Calculated properties

| formula | symmetry | case | method | remark | Einstein wavenumber ν̃_E in the stiffest direction with the remaining atoms held fixed [cm^-1] | single-atom vibrational frequency along the axis of intermediate stiffness with all other atoms frozen [cm^-1] | Einstein wavenumber along the softest principal axis (all other atoms fixed) [cm^-1] |
|---|---|---|---|---|---|---|---|
| aluminum nitride | - | B–Ga defect pair (B(Al)–Ga(Al)), charge +1, C1 symmetry, atom: the defect's B, with 3 N as neighbours | r2SCAN | - | 822 | 810 | 644 |
| 3C-silicon carbide | F-43m, #216 | C self-interstitial (C(i)), 3C polytype, charge 0, D2d symmetry, atom: the defect's C, with 1 C and 2 Si as neighbours | r2SCAN | the ground state's spin is unsure | 1067 | 926 | 328 |
| theta-Al2O3 | C2/m | Si on Al's site, charge +1, Cs symmetry, atom: the defect's Si, with 4 O as neighbours | r2SCAN | - | 682 | 657 | 604 |
| gallium(III) nitride | - | interstitial Be (Be(i)), charge +2, C3v symmetry, atom: the defect's Be, with 3 N and 6 Ga as neighbours | r2SCAN | - | 726 | 721 | 495 |